* F/α-Al$_2$O$_3$(0001) (single adatom, clean surface): transition-state theory on PBEsol with r²SCAN+rVV10's prefactor (remark: the same calculation in r2SCAN+rVV10 missed its lab check on barriers) adatom hop rate per path along the easy diffusion direction at 25 °C 4.5e-30 s⁻¹, adatom hop rate per path along the easy diffusion direction at 100 °C 1.4e-21 s⁻¹, adatom hop rate per path along the easy diffusion direction at 250 °C 6.9e-12 s⁻¹, adatom hop rate per path along the easy diffusion direction at 400 °C 1.7e-06 s⁻¹
* Si-doped InAs (F-43m, 6.6×10²⁰ cm⁻³, 3.7% of In sites substituted), non-SOC calculation, ordered array of charge-neutral dopants, undoped r2SCAN+rVV10 cell parameters: HSE06 on r²SCAN geometries (remark: this method missed its lab check; the Fermi level is uncertain; the sampled k-points may miss some valleys) E$_F$ − E$_V$ 1.670 eV, blue shift of the absorption edge 1.398 eV
* Pt in Fm-3m, adsorbed H* on the (111) facet, 13.6 Å terraces separated by type-A steps on unreconstructed (557), with one step-bound H for every 8.3 Å of step, each attached to 1 edge Pt: GGA-PBEsol vertical position with respect to the bulk-terminated step edge (positive upward) 1.44 Å, lateral distance from the unrelaxed step edge (positive towards the lower terrace) 0.10 Å, shortest H-Pt interatomic distance 1.57 Å
* F_O in amorphous In-Ga-Zn-O (In:Ga:Zn = 1:3:2), Ga–O bond distances of 1.87, 1.87 and 1.88 Å at this oxygen site before the defect is introduced: HISS (remark: a learned potential made the glass; not checked against measurements; one site in one model) reaction energy for filling the oxygen vacancy with ½F$_2$ (charge state 0 → +1, Fermi level at the CBM, negative if favorable) -4.10 eV, reaction energy for filling the oxygen vacancy with ½F$_2$ (charge state +2 → +1, Fermi level at the CBM, negative if favorable) -5.86 eV